hexagonal strontium silver arsenide (SrAgAs) (P63/mmc), Pb atom occupying an Ag lattice site, on 1 of 8 sublattice sites by DFT (r2SCAN) → a-axis length 4.564 Å, c-axis lattice parameter 8.592 Å, mean distance between the dopant and its 3 nearest neighbours 2.846 Å, relative change in volume per atom 3.676 %